Relaxed structures from a DFT study of these cases:
- an O vacancy with added 2 H near the interface of amorphous ZrO2 on amorphous Al2O3
- an O vacancy near the interface of amorphous ZrO2 on amorphous Al2O3

They can include metastable forms and reference structures, such as a clean host or a free molecule. Learned potentials proposed many of the starting structures, and made any amorphous part.

A periodic cell (Al52H2O157Zr40, charge +4), relaxed in r2SCAN:
251
Lattice="11 0 0 0 11 0 0 0 23.5601" pbc="T T T"
O 0.708 4.509 0.115
Zr 0.01 6.535 0.189
Zr 1.132 9.471 0.302
Zr 4.61 2.231 0.429
O 2.331 0.14 0.517
O 9.609 3.082 0.524
O 3.823 5.374 0.528
O 6.944 7.191 0.495
Zr 8.115 1.787 0.817
O 9.877 8.152 1.02
Zr 7.924 8.848 1.058
Zr 4.42 9.995 1.055
O 8.508 10.903 1.413
O 1.38 7.64 1.452
O 4.314 7.746 1.456
O 0.844 1.909 1.629
O 7.449 4.954 1.561
O 6.225 9.769 1.808
Zr 5.403 5.74 1.895
O 4.315 1.029 1.998
O 5 3.628 2.027
Zr 10.998 3.76 2.142
O 10.197 5.738 2.088
O 0.594 9.957 2.253
O 6.965 1.624 2.611
Zr 2.021 0.581 2.749
O 3.202 9.813 2.704
Zr 10.66 8.178 2.921
O 1.684 4.275 2.969
O 8.481 8.96 3.117
Zr 8.369 5.345 3.331
Zr 2.985 7.866 3.261
O 3.972 6.098 3.395
O 6.707 6.688 3.365
Zr 7.419 10.768 3.378
Zr 5.176 2.326 3.588
O 9.542 3.576 3.62
O 1.216 7.035 3.94
O 3.306 1.518 4.141
O 7.004 3.947 4.213
O 9.002 0.691 4.304
O 9.458 6.976 4.326
O 0.95 0.738 4.466
Zr 2.713 4.852 4.523
O 6.097 9.616 4.513
O 4.449 3.847 4.719
O 0.003 9.046 4.831
Zr 7.506 7.934 4.878
Zr 8.373 2.52 5.042
O 6.436 1.528 5.22
O 3.444 8.329 5.196
Zr 10.406 10.81 5.544
O 1.738 3.326 5.584
O 7.581 6.019 5.739
Zr 0.127 7.135 5.744
O 8.595 9.498 5.752
Zr 5.908 4.74 5.943
Zr 2.329 1.379 5.963
O 1.699 5.818 6.079
Zr 4.806 9.438 6.141
O 10.094 2.02 6.313
O 4.15 0.403 6.414
O 4.251 5.895 6.446
O 10.23 5.403 6.452
O 7.745 3.522 6.732
O 6.478 8.305 6.681
O 1.304 10.831 6.787
O 4.917 3.278 7.181
Zr 0.714 4.09 7.153
Zr 5.838 1.421 7.335
O 1.035 8.014 7.376
Zr 2.917 6.859 7.54
O 7.833 0.767 7.568
Zr 8.49 5.323 7.588
Zr 7.891 9.563 7.645
O 9.954 10.446 7.634
O 1.664 2.341 7.931
O 6.439 5.394 7.995
O 8.935 7.538 7.989
O 3.732 8.717 7.981
O 5.859 10.346 7.997
Zr 9.549 1.606 8.253
O 10.045 3.724 8.437
Zr 0.742 9.794 8.414
O 1.573 5.412 8.502
Zr 5.116 4.284 8.958
O 4.126 1.097 9.102
O 6.254 2.46 9.144
O 4.016 6.098 9.346
H 6.14 7.795 9.348
Zr 4.28 10.091 9.442
O 0.031 0.779 9.55
O 8.635 5.543 9.632
O 8.425 9.466 9.719
O 2.197 10.466 9.746
Zr 2.159 1.757 9.825
O 3.277 3.628 9.84
Zr 9.396 7.463 9.981
O 5.793 8.328 10.082
O 0.041 8.724 10.093
O 8.942 2.174 10.15
Zr 2.084 5.237 10.41
O 2.218 7.395 10.39
O 0.864 3.599 10.632
Zr 9.687 4.043 10.585
Zr 5.41 1.833 10.822
O 5.745 10.857 10.823
O 5.686 4.15 10.985
Zr 4.134 7.292 11.015
O 10.725 6.056 11.078
Zr 7.312 9.719 11.32
O 3.676 9.18 11.387
Zr 10.151 0.871 11.467
O 3.596 1.615 11.513
O 8.098 7.64 11.587
Zr 1.485 9.031 11.607
O 1.226 1.367 11.836
O 8.142 0.445 12.006
O 8.438 4.515 12.197
O 3.346 5.903 12.218
O 10.191 2.729 12.302
Al 6.765 4.19 12.286
Al 0.902 3.131 12.404
O 10.831 10.066 12.357
O 6.514 2.383 12.746
Al 10.929 6.272 12.844
Al 2.706 1.211 12.99
O 1.23 7.49 13.034
O 0.799 4.781 13.168
Al 7.914 7.475 13.341
O 7.243 9.152 13.295
O 2.067 10.431 13.392
H 5.902 2.551 13.487
Al 8.086 1.392 13.586
O 2.23 2.877 13.58
O 9.317 6.394 13.732
Al 2.823 6.591 13.839
O 4.206 0.644 13.909
O 9.755 0.755 13.918
O 6.7 4.817 13.923
O 3.642 8.203 14.099
Al 0.259 10.681 14.088
Al 8.521 4.646 14.172
Al 3.516 9.984 14.416
O 8.602 2.883 14.478
O 6.958 0.54 14.695
O 4.456 5.949 14.671
Al 1.557 4.064 14.853
O 6.871 7.33 14.896
Al 6.929 9.768 14.908
Al 5.341 1.13 15.144
O 0.837 1.194 15.06
Al 10.205 2.151 15.096
Al 5.496 4.692 15.235
Al 4.98 7.604 15.207
O 1.997 5.809 15.26
O 5.311 2.909 15.392
O 10.811 3.883 15.432
O 5.229 9.589 15.402
O 10.795 9.651 15.437
O 8.237 9.212 15.923
O 8.414 5.254 15.965
O 2.966 10.688 15.964
O 2.363 3.139 16.192
Al 8.222 7.353 16.197
Al 2.12 1.277 16.266
O 9.981 7.1 16.439
O 9.665 1.261 16.53
Al 10.223 5.192 16.627
Al 9.362 10.459 16.591
Al 0.062 8.473 16.732
O 5.137 0.906 16.904
O 4.439 7.525 16.869
O 5.845 4.807 17.047
Al 2.179 6.217 17.015
Al 4.292 10.284 17.179
Al 5.497 2.636 17.256
O 1.642 7.913 17.349
O 7.246 2.833 17.542
Al 7.666 4.636 17.522
O 0.668 5.498 17.572
O 7.351 7.178 17.72
O 8.013 0.026 17.815
Al 8.547 1.695 17.787
O 10.358 9.715 17.858
O 2.458 1.492 17.959
Al 2.521 3.348 17.984
O 3.179 5.195 18.049
O 9.516 4.322 18.066
Al 5.659 7.756 18.079
O 5.602 9.526 18.2
O 3.002 10.065 18.437
O 4.369 3.155 18.545
Al 4.869 5.023 18.634
Al 2.139 8.644 18.899
Al 7.017 10.229 18.983
O 1.136 3.549 19.128
Al 0.134 5.066 19.271
O 7.597 5.105 19.26
O 9.153 2.054 19.364
O 5.321 6.625 19.358
Al 2.638 0.501 19.503
Al 8.031 6.912 19.487
Al 10.683 10.368 19.476
O 9.769 6.795 19.653
O 7.686 8.791 19.72
O 0.827 0.63 19.786
Al 8.795 3.828 19.795
O 0.682 8.971 19.858
O 1.127 6.232 20.228
O 3.05 7.914 20.187
O 6.687 0.451 20.271
Al 0.94 2.323 20.394
O 5.285 4.437 20.4
O 2.704 2.026 20.473
Al 3.927 3.233 20.622
Al 0.003 7.545 20.632
O 9.396 10.749 20.588
Al 8.258 1.283 20.744
O 10.242 4.234 20.733
O 3.711 10.656 20.794
O 7.813 3.035 21.064
Al 5.729 6.05 21.149
Al 2.684 6.319 21.055
O 7.286 6.917 21.199
O 2.951 4.546 21.386
Al 7.223 8.651 21.427
Al 3.952 8.906 21.374
Al 5.262 0.29 21.455
O 5.028 2.224 21.604
O 5.652 9.367 21.642
Al 6.356 3.427 21.859
O 4.366 6.946 21.92
O 0.401 2.405 22.097
O 0.065 8.077 22.33
Al 9.472 10.596 22.352
O 8.435 1 22.505
Al 10.316 3.851 22.555
O 6.352 5.035 22.558
O 8.335 9.272 22.623
O 2.001 6.408 22.762
O 9.382 5.494 22.927
O 0.032 10.941 23.044
O 3.141 8.892 23.054
O 5.109 0.332 23.236
Al 2.483 4.548 23.157
O 2.74 2.771 23.441
Al 1.254 1.524 23.458
O 6.556 2.688 23.517
Al 7.707 5.694 23.478
Al 3.498 7.092 23.545

A periodic cell (Al52H2O157Zr40, charge +2), relaxed in r2SCAN:
251
Lattice="11 0 0 0 11 0 0 0 23.5601" pbc="T T T"
O 0.712 4.505 0.117
Zr 0.018 6.54 0.18
Zr 1.121 9.467 0.329
Zr 4.617 2.225 0.445
O 2.319 0.139 0.522
O 9.607 3.073 0.518
O 3.831 5.361 0.522
O 6.982 7.197 0.496
Zr 8.113 1.776 0.814
O 9.924 8.193 1.006
Zr 7.947 8.863 1.051
Zr 4.434 9.986 1.056
O 1.401 7.62 1.45
O 8.532 10.908 1.41
O 4.329 7.729 1.452
O 0.847 1.922 1.638
O 7.441 4.948 1.573
O 6.246 9.777 1.79
Zr 5.392 5.734 1.919
O 4.315 1.018 2.005
O 4.996 3.625 2.055
O 10.191 5.767 2.091
Zr 10.998 3.778 2.158
O 0.602 9.94 2.28
O 6.943 1.599 2.595
O 3.202 9.808 2.683
Zr 2.032 0.589 2.755
Zr 10.642 8.154 2.945
O 1.654 4.297 3.025
O 8.49 8.946 3.104
Zr 2.97 7.859 3.252
Zr 8.347 5.341 3.355
O 3.956 6.083 3.399
O 6.699 6.689 3.373
Zr 7.439 10.765 3.416
Zr 5.183 2.326 3.622
O 9.533 3.591 3.622
O 1.2 7.048 3.963
O 3.271 1.594 4.111
O 6.99 3.955 4.242
O 9.038 0.733 4.254
O 9.435 6.967 4.354
O 0.973 0.748 4.482
O 6.085 9.586 4.478
Zr 2.716 4.859 4.582
O 4.448 3.837 4.785
Zr 7.494 7.933 4.891
O 10.963 9.046 4.853
Zr 8.357 2.529 5.071
O 3.436 8.356 5.145
O 6.472 1.506 5.211
Zr 10.403 10.843 5.535
O 1.738 3.354 5.635
O 8.529 9.595 5.696
O 7.532 6.023 5.785
Zr 0.13 7.157 5.797
Zr 2.35 1.399 5.986
Zr 5.881 4.731 6.045
O 1.711 5.85 6.123
Zr 4.795 9.438 6.126
O 4.197 0.408 6.256
O 10.062 2.009 6.315
O 10.224 5.424 6.477
O 4.248 5.926 6.474
O 6.478 8.313 6.672
O 7.74 3.531 6.758
O 1.34 10.851 6.795
Zr 0.708 4.137 7.217
O 4.91 3.253 7.279
Zr 5.787 1.386 7.415
O 1.049 8.04 7.404
O 7.813 0.799 7.632
Zr 8.469 5.35 7.625
Zr 2.927 6.862 7.64
Zr 7.884 9.597 7.629
O 9.961 10.461 7.591
O 1.573 2.364 7.941
O 8.939 7.565 7.928
O 3.731 8.733 7.97
O 5.837 10.337 7.96
O 6.416 5.31 8.091
Zr 9.554 1.622 8.277
Zr 0.751 9.844 8.437
O 9.995 3.763 8.451
O 1.574 5.454 8.544
O 3.907 0.986 8.799
Zr 5.117 4.17 9.13
O 6.136 2.312 9.316
H 6.184 7.772 9.315
O 4.079 6.073 9.44
Zr 4.267 10.108 9.465
O 0.012 0.757 9.553
O 8.461 9.54 9.649
O 8.61 5.613 9.665
Zr 2.246 1.791 9.781
O 2.178 10.416 9.846
O 3.216 3.66 9.865
Zr 9.461 7.523 9.952
O 5.866 8.329 10.043
O 0.096 8.722 10.068
O 8.953 2.185 10.175
O 2.288 7.424 10.4
Zr 2.058 5.324 10.497
O 0.807 3.689 10.633
Zr 9.629 4.088 10.643
O 5.791 10.862 10.701
O 10.712 6.079 11.092
Zr 4.3 7.272 11.111
Zr 5.779 1.828 11.23
O 5.724 4.007 11.152
Zr 7.349 9.739 11.283
O 3.766 9.156 11.413
Zr 10.167 0.923 11.492
O 3.829 1.571 11.451
O 8.418 7.896 11.61
Zr 1.549 9.035 11.589
O 1.335 1.447 11.754
O 8.026 0.554 12.005
O 8.292 4.456 12.18
Al 6.603 5.111 12.193
O 3.287 5.89 12.223
O 10.231 2.757 12.342
O 10.88 10.134 12.295
Al 0.941 3.177 12.377
Al 2.809 1.239 12.903
Al 10.832 6.298 12.873
O 1.165 7.495 13.041
Al 7.591 7.338 13.132
O 0.79 4.816 13.178
O 6.968 9.085 13.192
O 6.372 2.175 13.269
O 2.095 10.455 13.337
O 2.276 2.898 13.546
H 6.444 3.142 13.553
Al 8.065 1.332 13.682
O 9.174 6.335 13.696
Al 2.738 6.585 13.822
O 4.227 0.606 13.9
O 9.774 0.737 13.871
O 6.617 4.6 13.974
Al 8.444 4.582 14.119
O 3.564 8.181 14.092
Al 0.296 10.681 14.059
Al 3.518 9.978 14.401
O 8.628 2.844 14.507
O 4.4 5.916 14.662
O 7.044 0.375 14.802
Al 1.562 4.064 14.844
Al 5.49 1.3 14.91
O 6.78 7.339 14.928
Al 6.867 9.605 14.886
O 0.847 1.197 15.037
Al 10.232 2.139 15.082
Al 4.9 7.564 15.2
Al 5.428 4.689 15.297
O 1.968 5.808 15.275
O 10.835 3.857 15.441
O 5.16 9.481 15.424
O 10.812 9.642 15.398
O 5.192 2.954 15.544
O 8.405 5.23 15.948
O 8.254 9.143 15.863
O 2.921 10.654 15.939
Al 8.224 7.287 16.108
Al 2.154 1.269 16.225
O 2.352 3.135 16.182
O 9.999 7.064 16.392
O 9.653 1.23 16.498
Al 9.325 10.424 16.537
Al 10.235 5.177 16.603
Al 0.056 8.456 16.69
O 5.174 0.84 16.77
O 4.357 7.436 16.88
Al 2.21 6.219 17.019
O 5.863 4.909 17.07
Al 4.324 10.263 17.078
Al 5.463 2.502 17.276
O 1.628 7.906 17.345
O 7.214 2.824 17.536
Al 7.646 4.64 17.505
O 0.683 5.485 17.57
Al 8.523 1.674 17.745
O 7.376 7.173 17.692
O 8.003 0.001 17.791
O 10.338 9.696 17.819
O 2.484 1.485 17.931
Al 2.514 3.339 17.966
Al 5.651 7.699 18.021
O 9.523 4.32 18.061
O 3.18 5.156 18.065
O 5.604 9.47 18.152
O 3.043 10.055 18.405
O 4.385 3.122 18.563
Al 4.888 5.003 18.625
Al 2.157 8.65 18.87
Al 6.998 10.195 18.941
O 1.133 3.525 19.125
O 9.131 2.038 19.327
Al 0.128 5.048 19.251
O 7.602 5.1 19.254
O 5.325 6.616 19.352
Al 10.678 10.357 19.429
Al 2.655 0.484 19.463
Al 8.036 6.915 19.454
O 9.773 6.793 19.644
O 0.835 0.613 19.748
O 7.704 8.796 19.711
Al 8.789 3.813 19.771
O 0.687 8.967 19.827
O 6.676 0.425 20.242
O 1.123 6.206 20.228
O 3.039 7.905 20.181
Al 0.952 2.296 20.385
O 5.292 4.429 20.404
O 2.713 2 20.462
Al 3.935 3.214 20.596
Al 0.016 7.54 20.608
O 9.415 10.755 20.571
Al 8.246 1.267 20.714
O 10.229 4.216 20.729
O 3.713 10.638 20.782
O 7.801 3.016 21.039
Al 2.686 6.302 21.04
Al 5.743 6.049 21.131
O 7.293 6.92 21.178
Al 5.259 0.28 21.445
O 2.957 4.526 21.378
Al 7.232 8.65 21.411
Al 3.953 8.892 21.368
O 5.034 2.211 21.59
O 5.656 9.358 21.646
Al 6.354 3.425 21.846
O 4.37 6.936 21.911
O 0.413 2.396 22.092
O 0.078 8.063 22.312
Al 9.478 10.601 22.332
O 8.422 0.993 22.487
Al 10.319 3.844 22.55
O 6.373 5.035 22.547
O 8.347 9.274 22.607
O 2.011 6.392 22.753
O 9.388 5.488 22.935
Al 2.489 4.539 23.148
O 3.144 8.883 23.056
O 0.028 10.938 23.051
O 5.097 0.331 23.23
O 2.747 2.764 23.448
Al 1.253 1.523 23.467
O 6.551 2.689 23.513
Al 7.713 5.684 23.492
Al 3.504 7.083 23.54

A periodic cell (Al52H2O157Zr40, charge +2), relaxed in r2SCAN:
251
Lattice="11 0 0 0 11 0 0 0 23.5601" pbc="T T T"
O 0.682 4.51 0.134
Al 3.256 7.139 0.113
Zr 10.998 6.561 0.156
Zr 4.601 2.239 0.422
Zr 1.098 9.465 0.374
O 9.591 3.093 0.519
O 7.046 7.261 0.482
O 2.301 0.144 0.584
O 3.708 5.411 0.565
Zr 8.118 1.781 0.832
O 10.072 8.287 1.042
Zr 8.014 8.907 1.074
Zr 4.465 9.98 1.071
O 1.636 7.559 1.294
O 4.355 7.771 1.444
O 8.585 10.926 1.43
O 7.423 4.994 1.569
O 0.828 1.931 1.662
O 6.297 9.814 1.782
Zr 5.348 5.777 1.863
O 4.335 1.05 1.992
O 4.989 3.648 2.001
Zr 10.995 3.794 2.14
O 10.2 5.861 2.109
O 0.733 9.829 2.382
O 6.97 1.601 2.617
Zr 2.063 0.581 2.764
O 3.318 9.851 2.763
O 1.639 4.318 3.011
Zr 10.649 8.064 3.037
O 8.493 8.934 3.123
Zr 2.99 7.912 3.299
Zr 8.301 5.35 3.364
O 3.956 6.125 3.385
O 6.657 6.709 3.36
Zr 7.438 10.763 3.467
Zr 5.185 2.348 3.575
O 9.497 3.6 3.564
O 1.251 7.083 3.917
O 3.318 1.531 4.13
O 9.079 0.746 4.207
O 6.955 3.921 4.198
O 9.395 6.963 4.386
O 0.972 0.744 4.465
O 6.027 9.566 4.465
Zr 2.679 4.938 4.558
O 4.409 3.853 4.697
Zr 7.454 7.933 4.871
Zr 8.371 2.514 5.01
O 10.897 8.969 4.958
O 6.481 1.453 5.186
O 3.434 8.309 5.282
Zr 10.417 10.831 5.514
O 1.778 3.359 5.59
O 8.452 9.691 5.633
O 7.524 5.982 5.691
Zr 5.852 4.718 5.947
Zr 2.349 1.402 5.97
Zr 10.902 7.138 6.028
O 1.591 5.881 6.09
Zr 4.802 9.484 6.157
O 10.066 2.002 6.284
O 10.171 5.162 6.257
O 4.161 0.451 6.383
O 4.178 5.874 6.361
O 7.679 3.459 6.709
O 6.505 8.329 6.673
O 1.317 10.854 6.77
Zr 0.71 4.094 7.136
O 4.867 3.295 7.216
Zr 5.816 1.484 7.409
O 1.113 8.089 7.41
Zr 8.491 5.255 7.52
Zr 2.93 6.943 7.471
O 9.387 7.328 7.638
Zr 7.838 9.704 7.577
O 9.947 10.457 7.579
O 7.821 0.821 7.655
O 1.623 2.336 7.92
O 6.43 5.362 7.948
O 5.854 10.392 7.945
O 3.766 8.756 7.984
Zr 9.593 1.616 8.255
O 10.029 3.733 8.414
Zr 0.769 9.865 8.438
O 1.49 5.511 8.464
Zr 5.121 4.32 9.029
O 4.134 1.097 9.058
O 6.255 2.538 9.209
O 4.008 6.149 9.346
O 0.042 0.746 9.533
O 8.633 5.584 9.544
O 8.43 9.275 9.502
Zr 4.338 10.082 9.51
Zr 2.221 1.788 9.822
O 3.237 3.678 9.767
O 2.233 10.475 9.778
Zr 9.494 7.435 9.883
O 8.967 2.173 10.127
O 0.13 8.694 10.056
O 5.785 8.444 10.161
Zr 2.061 5.321 10.32
O 0.847 3.671 10.628
Zr 9.643 4.06 10.59
O 2.308 7.338 10.63
O 5.831 10.908 10.776
Zr 5.504 1.845 10.938
Zr 4.428 7.344 11.033
O 5.545 4.22 11.098
O 10.71 6.064 11.07
Zr 7.335 9.593 11.204
O 3.696 9.191 11.426
Zr 10.171 0.867 11.47
O 3.629 1.66 11.503
O 8.37 7.719 11.541
Zr 1.559 9.011 11.629
O 1.254 1.434 11.81
O 8.236 0.291 11.924
O 8.361 4.531 12.128
O 10.173 2.749 12.274
O 3.31 5.763 12.318
H 6.049 6.775 12.343
O 10.898 10.086 12.324
Al 0.878 3.192 12.385
Al 6.712 4.082 12.358
O 6.645 2.312 12.597
H 3.919 5.059 12.585
Al 10.807 6.293 12.857
Al 2.712 1.266 12.971
Al 7.567 7.281 13.132
O 1.163 7.463 13.1
O 0.682 4.799 13.224
O 7.057 9.057 13.167
O 2.083 10.466 13.376
Al 8.037 1.413 13.454
O 2.222 2.948 13.561
O 9.158 6.36 13.705
O 4.186 0.693 13.909
O 9.754 0.778 13.854
Al 2.692 6.647 13.902
O 6.685 4.775 13.976
O 3.56 8.209 14.115
Al 0.259 10.697 14.059
Al 8.487 4.648 14.187
O 8.593 2.882 14.441
Al 3.523 10.017 14.404
O 6.96 0.511 14.597
O 4.386 5.932 14.678
Al 6.886 9.728 14.782
Al 1.496 4.075 14.867
O 6.781 7.324 14.919
O 0.824 1.217 15.042
Al 5.409 1.276 15.005
Al 10.164 2.15 15.063
Al 4.933 7.601 15.189
Al 5.481 4.729 15.271
O 1.937 5.812 15.302
O 5.191 9.563 15.364
O 10.786 9.673 15.414
O 5.254 2.98 15.475
O 10.776 3.867 15.478
O 8.2 9.23 15.84
O 2.937 10.69 15.95
O 8.402 5.251 15.985
Al 8.192 7.366 16.118
Al 2.119 1.286 16.244
O 2.329 3.152 16.194
O 9.964 7.11 16.403
O 9.619 1.256 16.498
Al 9.314 10.455 16.545
Al 10.201 5.206 16.631
Al 0.042 8.484 16.701
O 5.167 0.897 16.798
O 4.395 7.52 16.866
Al 2.165 6.224 17.041
O 5.849 4.892 17.075
Al 4.317 10.293 17.104
Al 5.473 2.595 17.258
O 1.618 7.923 17.341
O 7.22 2.849 17.545
Al 7.643 4.658 17.527
O 0.65 5.502 17.58
O 7.361 7.217 17.703
O 7.995 0.024 17.816
Al 8.517 1.695 17.769
O 10.319 9.721 17.828
O 2.481 1.499 17.943
Al 2.513 3.352 17.978
Al 5.65 7.755 18.045
O 9.514 4.342 18.094
O 3.172 5.19 18.068
O 5.603 9.527 18.166
O 3.029 10.071 18.405
O 4.379 3.157 18.562
Al 4.879 5.043 18.642
Al 2.151 8.662 18.875
Al 7.001 10.22 18.979
O 1.129 3.536 19.133
Al 0.117 5.05 19.261
O 7.58 5.121 19.262
O 9.113 2.068 19.352
O 5.316 6.653 19.364
Al 10.674 10.376 19.437
Al 2.654 0.49 19.479
Al 8 6.931 19.483
O 9.737 6.817 19.66
O 0.833 0.628 19.758
Al 8.776 3.844 19.794
O 7.663 8.8 19.752
O 0.677 8.983 19.82
O 1.121 6.235 20.178
O 3.037 7.921 20.175
O 6.672 0.446 20.273
Al 0.96 2.308 20.398
O 5.284 4.464 20.421
O 2.719 2.01 20.464
Al 3.936 3.231 20.601
Al 0.004 7.552 20.596
O 9.406 10.777 20.569
Al 8.237 1.295 20.74
O 10.224 4.243 20.741
O 3.71 10.635 20.786
Al 2.674 6.317 21.033
O 7.799 3.055 21.073
Al 5.677 6.085 21.189
O 7.259 6.913 21.217
O 2.943 4.53 21.367
Al 3.935 8.873 21.408
Al 5.247 0.277 21.456
Al 7.219 8.647 21.465
O 5.03 2.234 21.602
O 5.642 9.358 21.684
Al 6.345 3.453 21.876
O 4.293 6.957 21.956
O 0.402 2.408 22.098
O 0.036 8.076 22.295
Al 9.495 10.619 22.327
O 8.435 1.006 22.5
Al 10.303 3.852 22.555
O 6.303 5.058 22.611
O 8.375 9.288 22.615
O 1.918 6.361 22.679
O 9.372 5.502 22.936
Al 2.451 4.546 23.134
O 3.087 8.924 23.062
O 0.037 10.959 23.064
O 5.078 0.338 23.232
O 2.72 2.77 23.441
Al 1.232 1.523 23.489
O 6.555 2.685 23.521
Al 7.698 5.721 23.486
